Task: estimate the r²SCAN result for Cs3TaSeTe3 [R3m].
Answer: hole mass (harmonic mean over directions) 1.199 m_e

Q: What does rMS-RPBEl give for LuAcNa2Te4 [P2/m, No. 10]?
A: The hole mass (harmonic mean over directions) is 0.420 m_e.

Q: What does SOGGA11 give for Na2SrSiO4 [I-42m] (remark: doubtful: it relaxed to a cell whose proportions differ from the given one's by over 8%)?
A: The hole mass (harmonic mean over directions) is 5.095 m_e, the shear modulus (Hill average) is 18.99 GPa, the Young's modulus (Hill average) is 50.18 GPa, the elastic constant C11 is 97.12 GPa and the elastic constant C12 is -6.74 GPa.

Q: What does r²SCAN give for Ca2C3 [Pnnm]?
A: The hole mass (harmonic mean over directions) is 1.380 m_e and the highest zone-centre vibration of the computed cell is 1686 cm⁻¹.

Q: What does PBEsol give for ordered In0.4Ga0.6N [I-4m2, No. 119] (remark: doubtful)?
A: The hole mass (harmonic mean over directions) is 0.177 m_e.

Q: What does PBEsol give for AuCaO2 [C2/m, No. 12]?
A: The hole mass (harmonic mean over directions) is 0.598 m_e, the shear modulus (Hill average) is 39.41 GPa, the Young's modulus (Hill average) is 104.9 GPa, the Poisson's ratio (Hill average) is 0.331, the longitudinal speed of sound in a polycrystal is 4.391 km/s and the transverse speed of sound in a polycrystal is 2.207 km/s.

Q: What does r2SCAN+D3(BJ) give for NaK2SbO4 [I-4, No. 82] (remark: doubtful)?
A: The hole mass (harmonic mean over directions) is 7.025 m_e.

Task: estimate the r2SCAN+D3(BJ) result for Ag2InBS4 [I-4].
Answer: hole mass (harmonic mean over directions) 0.767 m_e

Q: What does r²SCAN give for Ba2CuO2F [R-3m] (remark: doubtful)?
A: The hole mass (harmonic mean over directions) is 5.839 m_e.

Task: estimate the LAK result for FeScBa2O6 [Fm-3m, No. 225] (remark: not the ground state; doubtful).
Answer: hole mass (harmonic mean over directions) 1.364 m_e

Task: estimate the HSEsol+SOC result for Ga2SnTe [I-42d].
Answer: hole mass (harmonic mean over directions) 0.067 m_e

Task: estimate the r²SCAN result for HgBaKSb [F-43m, No. 216].
Answer: hole mass (harmonic mean over directions) 0.417 m_e

Q: What does r²SCAN give for AlB3SbAs3 [Pm, No. 6]?
A: The hole mass (harmonic mean over directions) is 0.271 m_e.

Task: estimate the r²SCAN result for Ag2TiSe3 [Imm2] (remark: doubtful).
Answer: hole mass (harmonic mean over directions) 0.695 m_e

Task: estimate the LDA result for Cu4SiGeS4Te2 [Cm, No. 8] (remark: doubtful: the gap is so narrow that the bands may be inverted).
Answer: hole mass (harmonic mean over directions) 0.205 m_e

Task: estimate the PBEsol result for PbHg2ZnTe4 [R3m].
Answer: hole mass (harmonic mean over directions) 0.431 m_e